First-principles data

Ga4TeSe3 [P3m1], +0.5% uniaxial strain along [0001]
functional: GW (G0W0@PBE)
computed smallest direct gap: 1.204 eV

GeSiO4 [Cmmm], on the lattice of HfSiO4
functional: DFT (PBE)
remark: doubtful
mean electronic relative permittivity: 4.991

Ge5 Si3 [No. 215], ε_biax = +1% in the (001) plane
functional: DFT (LDA)
lowest optical phonon at the zone centre (negative if imaginary): 90.61 cm⁻¹

Ge1 N4 Si1 Zn2 [No. 7], ε_biax = -1% in the (001) plane
functional: DFT (PBEsol)
mean electron effective mass: 0.26 m_e